formula & symmetry & method & calculated difference between the direct and fundamental G0W0 band gaps without excitonic effects [eV] \\
\hline
rhombohedral caesium germanium chloride & - & G0W0@r2SCAN & 0.00 \\
orthorhombic potassium indium bromide (KInBr2) & Pnma, no. 62 & G0W0@r2SCAN & 0.06 \\